Formula & Space group & System & Method & Remark & Result \\
\hline
γ-trititanium pentoxide & - & - & mTASK & doubtful: the average over energy may be far from the value at the Fermi level itself, and can even change the other way & D(E) averaged from about 0.4 eV below to about 0.4 eV above E_F 0.558 states/eV per atom \\
tungsten sulfoselenide & P-6m2 & antimony substitutional on sulfur, 1 out of 8 & DFT (LDA) & doubtful: it includes the strain energy of another functional's geometry & ΔE_sub 2.70 eV \\
NaCaLaF6 & P3 & hafnium substitutional on lanthanum, 1 out of 6 & DFT-r2SCAN & doubtful & M_tot per cell 1 μB \\
In3Ga3P2Sb4 & Cm & aluminum substitutional on indium (site 3 of 3), 1 out of 9 & DFT-r2SCAN & - & D(E) averaged from about 0.4 eV below to about 0.4 eV above E_F 0.076 states/eV per atom \\
BNbO4 & F-43m & (110) surface, 8.1 Å film & vdW-DF2 & - & ionization potential 6.47 eV \\
hexagonal YGaO3 & P6_3cm & rhodium substitutional on gallium, 1 out of 6 & r2SCANh & - & computed width of the largest electronic gap close to E_F 2.014 eV; computed ε(lowest unoccupied) − ε(highest occupied) 2.014 eV; M_tot per cell 2 μB; largest on-site spin moment 1.308 μB \\
scandium iodide & R-3 & 2D form, 1-layer slab & r2SCAN+D3(BJ)-ATM+SOC & - & cleavage energy E_cl 0.17 J/m^2 \\
FePd2Zn & P4/mmm & - & DFT-r2SCAN & doubtful: it includes the strain energy of another functional's geometry & ΔE_f -0.33 eV atom⁻¹ \\
Rh4CuZnGa2 & P4/mmm & neutral rhodium-on-zinc antisite, 32-atom host supercell & DFT-r2SCAN & - & average nearest-neighbor outward relaxation at the defect site 0.015 angstrom; max. displacement of host atoms 0.016 angstrom \\
Pt6Ni5Al & C2/m & iridium substitutional on platinum (next to 1 Al, 7 Ni and 4 Pt), 16.7% Ir-doped & DFT-r2SCAN & - & D(E) averaged from about 0.4 eV below to about 0.4 eV above E_F 0.931 states/eV per atom; spin polarization around the Fermi energy -45.72 %; M_tot per cell 6.182 μB; largest on-site spin moment 0.969 μB \\
In2AlP2As & Cm & neutral In-on-Al antisite, 36-atom cell & GW (G₀W₀@PBE) & - & computed width of the largest electronic gap close to E_F 1.381 eV; computed ε(lowest unoccupied) − ε(highest occupied) 1.381 eV \\
HfZrCN & I-4m2 & (100) surface, 11.5 Å thick layer & r2SCAN+SOC & doubtful & D(E) averaged from about 0.2 eV below to about 0.2 eV above E_F 0.188 states/eV per atom \\
CaRhAsF & P4/nmm & neutral arsenic vacancy defect, 32-atom host supercell & r2SCAN+SOC & - & D(E) averaged from about 0.4 eV below to about 0.4 eV above E_F 0.300 states/eV per atom \\
Ge2MnTe4 & R-3m & bismuth substitutional on manganese, 1 out of 4 & r2SCAN+rVV10 & - & unit cell dimension a 4.043 angstrom; c lattice constant 41.50 angstrom; average of the 6 shortest interatomic distances from the doping site 3.020 angstrom; relative change in volume per atom 2.917 % \\
MgZr3N & Pm-3m & arsenic substitutional on nitrogen, 1 out of 8 & DFT-r2SCAN & - & D(E) averaged from about 0.4 eV below to about 0.4 eV above E_F 0.580 states/eV per atom \\
Nb6WRh & I4/mmm & (100) surface, 9.1 Å thick layer & HSE12 & doubtful: it includes the strain energy of another functional's geometry & γ_surf 2.69 J/m^2 \\